Ni3Rh2O6(131) surface [C2/m]; the study of adsorption in HSE06+D4 (starting from r2SCAN's structures); ΔE_ads(H2O) at the HSE06-D4 level: -0.99 eV; ΔE_ads(NH3) at the HSE06-D4 level: -1.59 eV; H2O adsorption energy minus NH3 adsorption energy using HSE06 with Grimme's D4 dispersion correction: 0.59 eV
Zn2BeTe3(010) surface [Cc], slab: large; the study of adsorption in HSE06+D4 (starting from r2SCAN+rVV10's structures); ΔE_ads(H2O) at the HSE06-D4 level: -1.15 eV